When FeCo2 (R3m) (+1.5% biaxial strain in the (10-10) plane) is calculated with DFT-PBEsol, the average volume per atom is 11.2 A^3/atom.